Relaxed structures from a DFT study of the ligand transfer F* + Zn(CH3)2 → CH3* + ZnF(CH3), which hands CH3 to the added Al atom (originally bonded to 5 F) on α-AlF3(01-12) with one added AlF3 unit

They can include metastable forms and reference structures, such as a clean host or a free molecule. Learned potentials proposed many of the starting structures, and made any amorphous part.

A slab (Al49C2F147H6Zn), relaxed in r2SCAN+rVV10 with the first 56 atoms held:
205
Lattice="13.872 0 0 0.5614 13.8607 0 0 0 27.5" pbc="T T F"
F 6.68 0.451 6
F 13.616 0.451 6.001
F 3.353 3.916 6
F 10.285 3.914 6.001
F 6.958 7.379 6.001
F 13.898 7.383 6
F 3.633 10.847 6
F 10.57 10.849 6
F 1.965 0.369 7.363
F 8.901 0.369 7.363
F 3.991 1.794 7.396
F 10.927 1.794 7.397
F 5.574 3.834 7.363
F 12.509 3.834 7.362
F 0.663 5.26 7.395
F 7.6 5.259 7.396
F 2.246 7.3 7.363
F 9.181 7.299 7.362
F 4.272 8.725 7.396
F 11.207 8.725 7.395
F 5.854 10.765 7.363
F 12.791 10.765 7.363
F 0.944 12.19 7.396
F 7.88 12.19 7.396
Al 0.153 0.141 7.579
Al 7.089 0.141 7.579
Al 3.762 3.606 7.579
Al 10.697 3.606 7.58
Al 0.434 7.072 7.579
Al 7.37 7.071 7.579
Al 4.042 10.536 7.579
Al 10.978 10.537 7.579
Al 3.605 0.18 7.966
Al 10.541 0.18 7.967
Al 0.277 3.646 7.966
Al 7.214 3.645 7.967
Al 3.886 7.111 7.966
Al 10.822 7.111 7.965
Al 0.559 10.576 7.966
Al 7.494 10.576 7.966
F 6.93 1.913 8.076
F 13.866 1.913 8.076
F 2.002 3.298 8.083
F 8.938 3.297 8.086
F 3.603 5.378 8.076
F 10.539 5.378 8.075
F 5.611 6.763 8.085
F 12.546 6.763 8.082
F 7.211 8.843 8.075
F 14.147 8.843 8.077
F 2.283 10.227 8.084
F 9.219 10.228 8.083
F 3.883 12.308 8.076
F 10.819 12.308 8.077
F 5.891 13.693 8.084
F 12.827 13.693 8.084
F 11.035 3.354 9.428
F 0.813 6.847 9.405
F 7.741 6.806 9.428
F 4.416 10.251 9.42
F 11.349 10.276 9.432
F 8.043 13.735 9.424
F 4.089 3.347 9.458
F 1.082 13.785 9.461
F 3.291 0.619 9.603
F 10.253 0.603 9.624
F 13.888 4.008 9.613
F 6.954 4.062 9.626
F 3.562 7.527 9.613
F 10.498 7.539 9.612
F 14.118 10.949 9.624
F 7.183 10.992 9.619
F 5.477 0.589 10.844
F 4.562 12.383 10.834
F 12.409 0.615 10.942
F 7.654 2.008 10.912
F 4.263 5.462 10.88
F 11.199 5.494 10.896
F 5.721 7.515 10.872
F 12.653 7.592 10.886
F 7.868 8.941 10.903
F 2.403 10.966 10.893
F 9.339 11 10.897
F 11.503 12.414 10.894
F 9.074 4.091 10.988
F 0.947 8.934 10.972
Al 7.224 0.273 11.144
F 0.686 2.02 11.11
F 2.122 4.053 11.087
Al 0.53 7.212 11.128
Al 7.467 7.197 11.147
Al 4.155 10.652 11.137
Al 0.284 0.252 11.224
Al 3.906 3.721 11.214
Al 10.812 3.744 11.16
Al 11.093 10.681 11.152
Al 3.761 0.255 11.301
Al 4.005 7.185 11.345
Al 10.94 7.228 11.346
Al 10.69 0.286 11.369
Al 7.358 3.734 11.387
Al 0.37 3.776 11.354
F 13.937 5.541 11.425
Al 0.688 10.663 11.377
Al 7.625 10.672 11.361
F 12.508 3.369 11.51
F 3.513 2.002 11.64
F 10.403 2.046 11.633
F 5.636 3.348 11.555
F 7.079 5.499 11.627
F 2.245 6.857 11.593
F 9.186 6.889 11.612
F 3.766 8.953 11.612
F 10.675 8.988 11.617
F 5.871 10.346 11.619
F 12.803 10.336 11.634
F 7.379 12.436 11.62
F 14.303 12.397 11.575
F 2.586 13.764 11.587
F 9.496 13.799 11.62
F 6.894 0.732 12.89
F 3.849 4.184 12.945
F 10.694 4.208 12.942
F 14.091 7.481 12.926
F 7.137 7.648 12.889
F 3.846 11.117 12.88
F 10.795 11.156 12.895
F 13.885 0.469 12.979
F 4.792 13.75 12.985
F 11.074 0.006 13.088
F 7.687 3.486 13.133
F 0.371 3.942 13.115
F 4.393 6.92 13.059
F 11.319 6.968 13.064
F 1.067 10.429 13.118
F 8 10.397 13.089
F 2.193 0.627 14.239
F 4.32 2.038 14.3
F 2.332 7.474 14.341
F 9.06 0.622 14.399
F 11.24 2.168 14.378
F 9.274 7.59 14.372
F 4.497 9.033 14.394
F 11.452 9.098 14.408
F 5.98 10.992 14.449
F 8.131 12.528 14.427
Al 7.323 0.404 14.536
F 2.219 3.423 14.477
F 7.839 5.601 14.504
Al 7.534 7.334 14.543
Al 4.241 10.767 14.53
F 12.939 11.035 14.493
Al 10.922 3.881 14.632
Al 0.607 7.305 14.603
Al 11.186 10.838 14.551
F 1.27 12.5 14.634
Al 3.916 0.336 14.72
Al 0.439 0.393 14.733
F 13.928 2.128 14.661
Al 3.974 3.778 14.705
F 5.725 4.046 14.666
Al 10.843 0.419 14.913
Al 0.531 3.798 14.905
Al 4.096 7.27 14.885
Al 11.019 7.364 14.888
Al 7.754 10.776 14.933
Al 7.487 3.84 15.015
F 0.867 5.582 15.034
Al 0.829 10.769 14.975
F 5.668 0.072 15.119
F 9.295 3.519 15.114
F 12.622 4.12 15.149
F 3.745 5.497 15.1
F 10.694 5.57 15.09
F 5.9 7.006 15.11
F 12.814 7.041 15.101
F 0.523 8.956 15.142
F 2.634 10.454 15.149
F 9.555 10.495 15.113
F 4.13 12.457 15.085
F 12.608 0.083 15.165
F 7.199 2.021 15.196
F 7.427 8.977 15.159
F 11.058 12.478 15.162
F 1.061 0.819 16.405
F 3.498 0.835 16.376
F 3.584 3.252 16.413
F 3.743 7.723 16.447
F 10.501 0.917 16.465
F 10.721 7.774 16.472
F 7.463 11.209 16.51
F 1.042 3.358 16.576
F 7.349 4.232 16.623
F 0.505 11.031 16.597
Al 2.3 2.059 16.992
H 3.178 12.262 17.311
H 12.571 13.353 18.06
C 2.905 12.176 18.365
F 2.323 2.013 18.617
Zn 1.007 12.439 18.575
H 3.201 11.178 18.7
C 13.019 12.793 18.885
H 3.499 12.905 18.921
H 12.475 11.848 18.974
H 12.841 13.363 19.799

A slab (Al49C2F147H6Zn), relaxed in r2SCAN+rVV10 with the first 56 atoms held:
205
Lattice="13.872 0 0 0.5614 13.8607 0 0 0 27.5" pbc="T T F"
F 6.68 0.451 6
F 13.616 0.451 6.001
F 3.353 3.916 6
F 10.285 3.914 6.001
F 6.958 7.379 6.001
F 13.898 7.383 6
F 3.633 10.847 6
F 10.57 10.849 6
F 1.965 0.369 7.363
F 8.901 0.369 7.363
F 3.991 1.794 7.396
F 10.927 1.794 7.397
F 5.574 3.834 7.363
F 12.509 3.834 7.362
F 0.663 5.26 7.395
F 7.6 5.259 7.396
F 2.246 7.3 7.363
F 9.181 7.299 7.362
F 4.272 8.725 7.396
F 11.207 8.725 7.395
F 5.854 10.765 7.363
F 12.791 10.765 7.363
F 0.944 12.19 7.396
F 7.88 12.19 7.396
Al 0.153 0.141 7.579
Al 7.089 0.141 7.579
Al 3.762 3.606 7.579
Al 10.697 3.606 7.58
Al 0.434 7.072 7.579
Al 7.37 7.071 7.579
Al 4.042 10.536 7.579
Al 10.978 10.537 7.579
Al 3.605 0.18 7.966
Al 10.541 0.18 7.967
Al 0.277 3.646 7.966
Al 7.214 3.645 7.967
Al 3.886 7.111 7.966
Al 10.822 7.111 7.965
Al 0.559 10.576 7.966
Al 7.494 10.576 7.966
F 6.93 1.913 8.076
F 13.866 1.913 8.076
F 2.002 3.298 8.083
F 8.938 3.297 8.086
F 3.603 5.378 8.076
F 10.539 5.378 8.075
F 5.611 6.763 8.085
F 12.546 6.763 8.082
F 7.211 8.843 8.075
F 14.147 8.843 8.077
F 2.283 10.227 8.084
F 9.219 10.228 8.083
F 3.883 12.308 8.076
F 10.819 12.308 8.077
F 5.891 13.693 8.084
F 12.827 13.693 8.084
F 11.036 3.354 9.427
F 0.812 6.846 9.405
F 7.744 6.802 9.426
F 4.395 10.264 9.449
F 11.347 10.277 9.427
F 8.045 13.733 9.422
F 4.091 3.342 9.452
F 1.08 13.786 9.46
F 3.286 0.611 9.602
F 10.247 0.606 9.623
F 13.881 4.013 9.611
F 6.952 4.063 9.625
F 3.562 7.525 9.613
F 10.496 7.54 9.611
F 7.195 10.994 9.619
F 14.141 10.956 9.626
F 5.474 0.586 10.834
F 12.403 0.622 10.935
F 7.65 2.007 10.909
F 4.264 5.456 10.871
F 11.198 5.494 10.891
F 5.725 7.509 10.866
F 12.652 7.592 10.886
F 7.888 8.936 10.898
F 9.347 11.009 10.903
F 4.561 12.376 10.864
F 11.5 12.419 10.893
F 9.072 4.091 10.985
F 0.951 8.936 10.97
F 2.409 10.968 10.981
Al 7.219 0.27 11.14
F 0.681 2.023 11.101
F 2.12 4.053 11.074
Al 0.533 7.215 11.128
Al 7.47 7.197 11.144
Al 11.094 10.681 11.147
Al 0.279 0.254 11.221
Al 3.903 3.717 11.205
Al 10.81 3.746 11.157
Al 4.169 10.644 11.202
Al 3.756 0.249 11.297
Al 0.368 3.778 11.348
Al 4.008 7.179 11.339
Al 10.939 7.23 11.342
Al 10.687 0.29 11.366
Al 7.356 3.733 11.384
F 13.937 5.543 11.43
Al 0.681 10.666 11.382
Al 7.636 10.668 11.36
F 12.506 3.375 11.514
F 3.509 2.002 11.63
F 10.4 2.051 11.632
F 5.633 3.348 11.556
F 7.081 5.497 11.629
F 2.246 6.85 11.591
F 9.187 6.883 11.613
F 3.772 8.934 11.627
F 10.671 8.989 11.616
F 5.899 10.319 11.61
F 12.795 10.329 11.604
F 7.382 12.433 11.623
F 14.288 12.404 11.573
F 2.578 13.769 11.588
F 9.493 13.803 11.621
F 6.885 0.734 12.885
F 3.837 4.177 12.937
F 10.689 4.212 12.941
F 14.092 7.491 12.924
F 7.136 7.652 12.886
F 10.839 11.157 12.903
F 13.872 0.484 12.976
F 4.404 6.886 13.05
F 3.952 11.063 12.956
F 4.794 13.77 12.976
F 11.072 0.019 13.086
F 7.687 3.48 13.13
F 0.379 3.935 13.111
F 11.316 6.961 13.059
F 0.941 10.427 13.131
F 8.04 10.395 13.085
F 2.178 0.659 14.23
F 4.326 2.039 14.298
F 2.336 7.481 14.325
F 9.054 0.656 14.392
F 11.237 2.176 14.397
F 9.275 7.597 14.375
F 4.56 8.985 14.391
F 11.46 9.096 14.378
F 6.035 11.028 14.423
F 8.162 12.539 14.431
Al 7.317 0.41 14.529
F 2.216 3.411 14.481
F 7.848 5.602 14.487
Al 7.534 7.335 14.538
Al 10.917 3.891 14.63
Al 0.612 7.308 14.599
Al 11.186 10.833 14.565
F 1.245 12.506 14.626
Al 3.903 0.339 14.697
Al 0.428 0.397 14.726
F 13.911 2.133 14.674
Al 3.973 3.775 14.692
F 5.723 4.052 14.653
Al 4.307 10.728 14.691
F 12.929 11.025 14.705
Al 10.83 0.425 14.908
Al 0.528 3.802 14.899
Al 4.107 7.256 14.858
Al 11.024 7.368 14.875
Al 7.772 10.781 14.919
Al 7.484 3.845 15.005
F 0.877 5.583 15.029
F 2.602 10.388 14.958
Al 0.85 10.76 14.994
F 4.071 12.489 15.039
F 5.661 0.06 15.111
F 9.291 3.522 15.116
F 12.621 4.135 15.138
F 3.738 5.488 15.088
F 10.686 5.576 15.096
F 5.911 6.979 15.124
F 12.814 7.027 15.087
F 9.566 10.477 15.125
F 11.024 12.489 15.138
F 12.595 0.087 15.167
F 7.183 2.024 15.2
F 0.509 8.94 15.186
F 7.423 8.98 15.16
F 1.064 0.819 16.404
F 3.495 0.823 16.372
F 3.59 3.248 16.404
F 3.719 7.666 16.435
F 10.49 0.889 16.473
F 10.74 7.793 16.461
F 7.51 11.223 16.507
F 1.039 3.366 16.575
F 7.346 4.245 16.612
H 4.027 9.757 16.563
H 5.153 11.268 16.616
F 0.809 11.02 16.652
Al 2.298 2.066 16.973
C 4.46 10.59 17.131
H 5.143 10.058 17.799
Zn 3.08 11.579 18.095
F 2.356 2.032 18.6
H 1.029 12.884 18.669
C 1.942 12.627 19.208
H 2.423 13.547 19.543
H 1.657 12.052 20.093

A slab (Al49C2F147H6Zn), relaxed in r2SCAN+rVV10 with the first 56 atoms held:
205
Lattice="13.872 0 0 0.5614 13.8607 0 0 0 27.5" pbc="T T F"
F 6.68 0.451 6
F 13.616 0.451 6.001
F 3.353 3.916 6
F 10.285 3.914 6.001
F 6.958 7.379 6.001
F 13.898 7.383 6
F 3.633 10.847 6
F 10.57 10.849 6
F 1.965 0.369 7.363
F 8.901 0.369 7.363
F 3.991 1.794 7.396
F 10.927 1.794 7.397
F 5.574 3.834 7.363
F 12.509 3.834 7.362
F 0.663 5.26 7.395
F 7.6 5.259 7.396
F 2.246 7.3 7.363
F 9.181 7.299 7.362
F 4.272 8.725 7.396
F 11.207 8.725 7.395
F 5.854 10.765 7.363
F 12.791 10.765 7.363
F 0.944 12.19 7.396
F 7.88 12.19 7.396
Al 0.153 0.141 7.579
Al 7.089 0.141 7.579
Al 3.762 3.606 7.579
Al 10.697 3.606 7.58
Al 0.434 7.072 7.579
Al 7.37 7.071 7.579
Al 4.042 10.536 7.579
Al 10.978 10.537 7.579
Al 3.605 0.18 7.966
Al 10.541 0.18 7.967
Al 0.277 3.646 7.966
Al 7.214 3.645 7.967
Al 3.886 7.111 7.966
Al 10.822 7.111 7.965
Al 0.559 10.576 7.966
Al 7.494 10.576 7.966
F 6.93 1.913 8.076
F 13.866 1.913 8.076
F 2.002 3.298 8.083
F 8.938 3.297 8.086
F 3.603 5.378 8.076
F 10.539 5.378 8.075
F 5.611 6.763 8.085
F 12.546 6.763 8.082
F 7.211 8.843 8.075
F 14.147 8.843 8.077
F 2.283 10.227 8.084
F 9.219 10.228 8.083
F 3.883 12.308 8.076
F 10.819 12.308 8.077
F 5.891 13.693 8.084
F 12.827 13.693 8.084
F 11.036 3.353 9.428
F 0.812 6.846 9.405
F 7.744 6.802 9.426
F 4.395 10.264 9.45
F 11.347 10.277 9.427
F 8.045 13.733 9.422
F 4.092 3.342 9.452
F 1.08 13.786 9.46
F 3.286 0.611 9.602
F 10.247 0.607 9.623
F 13.88 4.013 9.611
F 6.951 4.063 9.625
F 3.562 7.525 9.613
F 10.496 7.54 9.611
F 7.195 10.994 9.619
F 14.142 10.956 9.626
F 5.474 0.585 10.834
F 12.403 0.623 10.935
F 7.649 2.007 10.909
F 4.264 5.456 10.87
F 11.198 5.494 10.891
F 5.726 7.509 10.867
F 12.652 7.592 10.886
F 7.888 8.936 10.898
F 9.347 11.009 10.903
F 4.561 12.376 10.864
F 11.5 12.419 10.892
F 9.072 4.091 10.985
F 0.951 8.936 10.97
F 2.409 10.968 10.983
Al 7.219 0.27 11.14
F 0.681 2.024 11.102
F 2.12 4.053 11.072
Al 0.533 7.216 11.127
Al 7.47 7.197 11.144
Al 11.094 10.682 11.147
Al 0.278 0.255 11.22
Al 3.903 3.717 11.204
Al 10.81 3.746 11.158
Al 4.169 10.644 11.202
Al 3.756 0.249 11.296
Al 0.368 3.779 11.348
Al 4.008 7.179 11.339
Al 10.939 7.229 11.342
Al 10.687 0.29 11.365
Al 7.356 3.733 11.384
F 13.937 5.544 11.429
Al 0.681 10.666 11.383
Al 7.636 10.667 11.36
F 12.505 3.376 11.516
F 3.51 2.002 11.629
F 10.4 2.051 11.633
F 5.634 3.349 11.558
F 7.081 5.498 11.629
F 2.247 6.85 11.59
F 9.187 6.883 11.612
F 3.772 8.934 11.627
F 10.671 8.989 11.616
F 5.899 10.318 11.61
F 12.795 10.329 11.604
F 7.382 12.433 11.623
F 14.287 12.404 11.573
F 2.578 13.769 11.588
F 9.493 13.803 11.62
F 6.885 0.733 12.885
F 3.833 4.177 12.936
F 10.687 4.214 12.944
F 14.093 7.492 12.923
F 7.137 7.65 12.888
F 10.839 11.16 12.902
F 13.871 0.484 12.976
F 4.405 6.885 13.05
F 3.954 11.062 12.956
F 4.794 13.77 12.975
F 11.072 0.02 13.086
F 7.691 3.482 13.131
F 0.38 3.938 13.111
F 11.314 6.957 13.059
F 0.939 10.428 13.132
F 8.04 10.395 13.085
F 2.177 0.658 14.229
F 4.325 2.039 14.298
F 2.337 7.481 14.323
F 9.053 0.655 14.391
F 11.234 2.178 14.399
F 9.275 7.595 14.381
F 4.561 8.985 14.392
F 11.462 9.096 14.364
F 6.035 11.028 14.425
F 8.163 12.538 14.432
Al 7.317 0.409 14.528
F 2.215 3.41 14.481
F 7.847 5.601 14.495
Al 7.533 7.334 14.54
Al 10.915 3.893 14.632
F 5.722 4.052 14.645
Al 0.614 7.309 14.598
Al 11.186 10.832 14.563
F 1.243 12.506 14.628
Al 3.902 0.339 14.696
Al 0.427 0.398 14.725
F 13.91 2.134 14.673
Al 3.973 3.774 14.691
Al 4.307 10.727 14.692
F 12.929 11.023 14.712
Al 10.828 0.425 14.908
Al 0.528 3.802 14.899
Al 4.106 7.255 14.858
Al 11.027 7.371 14.873
Al 7.773 10.78 14.92
Al 7.481 3.843 15.005
F 0.878 5.584 15.03
F 2.602 10.388 14.956
Al 0.85 10.759 14.995
F 4.07 12.49 15.038
F 5.66 0.059 15.111
F 9.29 3.525 15.122
F 12.62 4.137 15.138
F 3.738 5.487 15.088
F 10.686 5.579 15.103
F 5.91 6.979 15.124
F 12.815 7.027 15.083
F 9.567 10.474 15.124
F 11.023 12.488 15.136
F 12.594 0.089 15.168
F 7.182 2.023 15.195
F 0.511 8.94 15.187
F 7.423 8.979 15.16
F 1.064 0.821 16.402
F 3.494 0.823 16.371
F 3.59 3.247 16.403
F 3.717 7.664 16.434
F 10.487 0.887 16.474
F 10.753 7.81 16.457
F 7.513 11.22 16.508
F 1.039 3.366 16.575
F 7.331 4.234 16.613
H 4.024 9.75 16.568
H 5.143 11.266 16.61
F 0.815 11.019 16.654
Al 2.298 2.066 16.973
C 4.453 10.59 17.131
H 5.139 10.067 17.802
Zn 3.069 11.58 18.088
F 2.354 2.029 18.6
H 1.071 12.982 18.626
C 1.931 12.631 19.199
H 2.445 13.494 19.623
H 1.554 12.018 20.022

A slab (Al49CF146H3), relaxed in r2SCAN+rVV10 with the first 56 atoms held:
199
Lattice="13.872 0 0 0.5614 13.8607 0 0 0 27.5" pbc="T T F"
F 6.68 0.451 6
F 13.616 0.451 6.001
F 3.353 3.916 6
F 10.285 3.914 6.001
F 6.958 7.379 6.001
F 13.898 7.383 6
F 3.633 10.847 6
F 10.57 10.849 6
F 1.965 0.369 7.363
F 8.901 0.369 7.363
F 3.991 1.794 7.396
F 10.927 1.794 7.397
F 5.574 3.834 7.363
F 12.509 3.834 7.362
F 0.663 5.26 7.395
F 7.6 5.259 7.396
F 2.246 7.3 7.363
F 9.181 7.299 7.362
F 4.272 8.725 7.396
F 11.207 8.725 7.395
F 5.854 10.765 7.363
F 12.791 10.765 7.363
F 0.944 12.19 7.396
F 7.88 12.19 7.396
Al 0.153 0.141 7.579
Al 7.089 0.141 7.579
Al 3.762 3.606 7.579
Al 10.697 3.606 7.58
Al 0.434 7.072 7.579
Al 7.37 7.071 7.579
Al 4.042 10.536 7.579
Al 10.978 10.537 7.579
Al 3.605 0.18 7.966
Al 10.541 0.18 7.967
Al 0.277 3.646 7.966
Al 7.214 3.645 7.967
Al 3.886 7.111 7.966
Al 10.822 7.111 7.965
Al 0.559 10.576 7.966
Al 7.494 10.576 7.966
F 6.93 1.913 8.076
F 13.866 1.913 8.076
F 2.002 3.298 8.083
F 8.938 3.297 8.086
F 3.603 5.378 8.076
F 10.539 5.378 8.075
F 5.611 6.763 8.085
F 12.546 6.763 8.082
F 7.211 8.843 8.075
F 14.147 8.843 8.077
F 2.283 10.227 8.084
F 9.219 10.228 8.083
F 3.883 12.308 8.076
F 10.819 12.308 8.077
F 5.891 13.693 8.084
F 12.827 13.693 8.084
F 11.035 3.353 9.427
F 0.812 6.846 9.406
F 7.741 6.805 9.428
F 4.417 10.25 9.418
F 11.349 10.275 9.431
F 8.043 13.734 9.424
F 4.087 3.349 9.459
F 1.081 13.785 9.462
F 3.295 0.618 9.604
F 10.253 0.602 9.625
F 13.892 4.011 9.613
F 6.957 4.063 9.626
F 3.562 7.527 9.613
F 10.498 7.537 9.612
F 14.118 10.949 9.625
F 7.182 10.993 9.619
F 5.478 0.588 10.846
F 4.564 12.383 10.83
F 12.408 0.614 10.941
F 7.655 2.008 10.908
F 4.263 5.462 10.879
F 11.198 5.493 10.894
F 5.72 7.514 10.87
F 12.652 7.59 10.886
F 7.866 8.941 10.899
F 2.403 10.965 10.888
F 9.338 10.998 10.892
F 11.502 12.414 10.892
F 9.075 4.091 10.989
F 0.946 8.934 10.966
Al 7.225 0.273 11.143
F 0.688 2.021 11.1
F 2.124 4.052 11.09
Al 0.53 7.213 11.129
Al 7.467 7.197 11.146
Al 4.155 10.653 11.133
Al 11.093 10.68 11.15
Al 0.285 0.252 11.226
Al 3.907 3.721 11.216
Al 10.813 3.743 11.158
Al 3.762 0.253 11.305
Al 4.005 7.186 11.345
Al 10.94 7.227 11.347
Al 10.692 0.285 11.37
Al 7.359 3.733 11.386
Al 0.371 3.775 11.354
F 13.939 5.541 11.427
Al 0.688 10.662 11.38
Al 7.625 10.672 11.359
F 5.638 3.346 11.55
F 12.508 3.367 11.502
F 3.515 2.001 11.641
F 10.404 2.045 11.632
F 7.079 5.498 11.626
F 2.246 6.858 11.593
F 9.186 6.888 11.61
F 3.767 8.955 11.611
F 10.675 8.987 11.616
F 5.871 10.346 11.617
F 12.802 10.335 11.632
F 7.38 12.436 11.619
F 14.304 12.397 11.577
F 2.588 13.762 11.584
F 9.497 13.798 11.618
F 6.897 0.735 12.89
F 3.861 4.184 12.947
F 10.7 4.205 12.942
F 14.092 7.487 12.926
F 7.137 7.65 12.887
F 3.843 11.125 12.876
F 10.789 11.154 12.893
F 13.888 0.481 12.978
F 4.793 13.74 12.991
F 11.072 0.007 13.091
F 7.685 3.484 13.133
F 0.364 3.935 13.114
F 4.394 6.922 13.059
F 11.316 6.967 13.066
F 1.065 10.421 13.118
F 8.002 10.395 13.087
F 2.199 0.625 14.234
F 4.324 2.034 14.298
F 2.334 7.482 14.348
F 9.062 0.623 14.412
F 11.239 2.164 14.392
F 9.273 7.59 14.378
F 4.504 9.035 14.392
F 11.446 9.095 14.411
F 5.981 10.998 14.437
F 8.135 12.528 14.425
Al 7.324 0.405 14.535
F 2.221 3.43 14.467
F 7.838 5.601 14.499
Al 7.533 7.334 14.54
Al 4.24 10.769 14.52
Al 11.185 10.835 14.546
F 12.935 11.03 14.489
Al 10.925 3.88 14.63
Al 0.607 7.312 14.603
F 1.276 12.499 14.596
Al 3.914 0.335 14.726
Al 0.448 0.391 14.736
F 13.927 2.125 14.667
Al 3.973 3.773 14.708
F 5.726 4.047 14.672
Al 10.849 0.413 14.919
Al 0.536 3.795 14.905
Al 4.097 7.27 14.883
Al 11.018 7.362 14.891
Al 7.752 10.778 14.925
Al 7.487 3.841 15.012
F 0.865 5.587 15.024
Al 0.828 10.78 14.985
F 5.672 0.068 15.119
F 9.296 3.519 15.109
F 12.622 4.121 15.145
F 3.748 5.499 15.098
F 10.693 5.568 15.092
F 5.903 7.005 15.111
F 12.812 7.044 15.101
F 2.64 10.45 15.147
F 9.553 10.495 15.114
F 4.131 12.449 15.113
F 12.611 0.076 15.159
F 7.199 2.021 15.2
F 0.521 8.96 15.152
F 7.423 8.98 15.155
F 11.056 12.473 15.162
F 1.067 0.804 16.401
F 3.507 0.82 16.383
F 3.592 3.252 16.407
F 10.517 0.889 16.482
F 3.755 7.719 16.451
F 10.724 7.768 16.478
F 7.453 11.209 16.504
F 1.034 3.372 16.573
F 7.359 4.237 16.622
F 0.525 11.072 16.593
Al 2.304 2.056 17.067
C 2.349 2.012 18.977
H 3.34 1.743 19.35
H 1.643 1.282 19.378
H 2.095 2.982 19.41
